Simulation summary

Within HSE06 on r²SCAN geometries, molybdenum replacing silicon at the carbon-core 90° Shockley partial basal dislocation in carborundum (SiC) (space group P6₃mc, no. 186) (4H polytype, Burgers vector 1/3⟨1-100⟩, line along ⟨11-20⟩, glide plane (0001), core structure: glide set, with the single-period reconstruction, one defect per 12.3 Å of line) (remark: the same calculation in r2SCAN missed its lab check in Si; the clean core has a lower form, which was corrected for) is found to have a binding energy to the dislocation (positive if they attract, charge 0) of 1.85 eV, a binding energy to the dislocation (positive if they attract, charge +2) of 1.61 eV and a binding energy to the dislocation (positive if they attract, charge +1) of 1.44 eV. Cr dopant on the Si lattice site at the Shockley partial with 90° between its line and Burgers vector in elemental silicon (Si) (space group Fd3̄m, no. 227) (Burgers vector 1/6⟨112⟩, line along ⟨110⟩, glide plane (111), core structure: glide set, with the double-period reconstruction, one defect per 15.4 Å of line) was studied in dielectric-dependent r²SCAN hybrid on r²SCAN geometries (remark: the same calculation in r2SCAN missed its lab check), where its binding energy to the dislocation (positive if they attract, Fermi level at mid-gap, charge -1 at the core and 0 in the bulk) equals 0.78 eV.